Computed values

Li3Pa2USe6 (C2/m) | HSE06 hybrid DFT | calculated VBM–CBM gap: 0.33 eV